Computed values

Crystal  Space group  Case  Theory  Remark  Result  experimental value
RhCo3Pt  R3m, no. 160  -  r²SCAN+rVV10  -  total magnetic moment per atom 1.33 Bohr magnetons per atom  -
copper (Cu)  -  -  DFT (r2SCAN)  -  N(E) within ~0.2 eV of EF 0.283 states/eV per atom; ⟨vF⟩ 11.53 10⁵ m/s; GH 56.89 GPa; polycrystalline Young's modulus (Hill) 152.7 GPa; C11 199.2 GPa; C12 142.0 GPa  shear modulus 44 GPa (fcc), Young's modulus 117 GPa (fcc), C11 168.4 GPa (fcc), C12 119.9 GPa (single crystal, 298 K)
SiGe  P2_1/m, no. 11  under biaxial strain of -1.2% in the (001) plane  GFN1-xTB (tight binding)  doubtful: the gap is so narrow that the bands may be inverted  CBM effective mass 0.41 m_e  -
SnGeO4  Cmmm  +0.5% uniaxial strain along [100]  DFT-PBE  -  d_max from Ge to its first coordination shell 1.961 Å; average Poisson strain -0.081 %  -
Zn6S2Se3Te  P3m1  -  DFT-PBE  doubtful: it includes the strain energy of another functional's geometry  enthalpy of formation -0.63 eV atom⁻¹  -
Nb2MnNi6As4  Pmn2_1, no. 31  -  DFT-PBE  -  total magnetic moment per atom 0.00 Bohr magnetons per atom  -
Ga5Al3As2Sb6  Pm, no. 6  -  DFT-PBE  doubtful: it includes the strain energy of another functional's geometry  enthalpy of formation -0.18 eV atom⁻¹  -
MgSnS3  R3m, no. 160  -  vdW-DF-C09  -  volume 20.8 A^3/atom  -